{"formula": "layered hexagonal (held flat) GaN with Li on 4.17% of the cation sites and Hf on 8.33% of the cation sites", "case": "stress-free, one quasi-random Ga42Hf4Li2N48 cell", "xc": "HSE06 on r2SCAN+rVV10 geometries", "remark": "not checked against measurements", "highest filled level relative to the wurtzite phase's (aligned at the anions) [eV]": 0.29, "lowest empty level relative to the wurtzite phase's (aligned at the anions) [eV]": -0.03}
{"formula": "GaN in the flat-layer P6_3/mmc-type hexagonal structure (planarity imposed), with Li on 12.5% and Ti on 25% of cation sites", "case": "fully relaxed, single Ga30Ti12Li6N48 SQS", "xc": "HSE06 on r2SCAN+rVV10 geometries", "remark": "not checked against measurements", "highest filled level relative to the wurtzite phase's (aligned at the anions) [eV]": 0.09, "lowest empty level relative to the wurtzite phase's (aligned at the anions) [eV]": 0.06}
{"formula": "sphalerite-type ZnO with Y occupying 4.17% of the cation sublattice and compensating vacancies occupying 2.08% of it", "case": "fully relaxed, single Zn45Y2O48 SQS", "xc": "HSE06 on r2SCAN+rVV10 geometries", "remark": "not checked against measurements", "highest filled level relative to the wurtzite phase's (aligned at the anions) [eV]": -0.05, "lowest empty level relative to the wurtzite phase's (aligned at the anions) [eV]": -0.09}